We ran r2SCAN+rVV10 on a Zn atom (in C2H5Zn; bonded to C, and to O of the surface) of the adsorbed product of the step O-SiMe3* + ZnEt2 → O-ZnEt* + SiMe3Et (earlier: SiMe3(NMe2) binds at O-H and loses NMe2 as HNMe2) on α-cristobalite SiO₂(101) surface with 4.9 single silanol groups per nm² (surface concentration Γ = 0.61 nm⁻²) (remark: the product may have lower forms) and found that its zinc–carbon bond length is 1.92 Å, its adsorbate–substrate bond distance d(Zn–O) is 1.80 Å and its vertical offset Δz from the highest non-H atom of the pre-adsorption surface is 0.7 Å.